1. zinc-blende ZnSe (space group F-43m), C substituting for Se, 1 in 16: r²SCAN+D3(BJ) (remark: doubtful: the moment doesn't fit the electron count, so bands are partly filled on this k-mesh) cell spin magnetic moment 0.889 μ_B, maximum local spin moment 0.283 μ_B
2. δ-SrSiO₃, Na incorporated on the Sr sublattice (site 3 of 3), sublattice concentration 1/6: PBEsol cell spin magnetic moment 1 μ_B, maximum local spin moment 0.141 μ_B
3. ordered MoS₁.₂₅Se₀.₅Te₀.₂₅, Sb incorporated on the Se sublattice (site 2 of 2) in a sheet, sublattice concentration 1/8: r2SCAN cell spin magnetic moment 1 μ_B, maximum local spin moment 0.219 μ_B
4. trigonal ordered Hf₀.₆Zr₀.₄S₀.₂Se₁.₈ (space group P3m1), Cl incorporated on the Se sublattice (site 1 of 9), sublattice concentration 1/36: rVV10 (remark: doubtful) cell spin magnetic moment 0.292 μ_B, maximum local spin moment 0.050 μ_B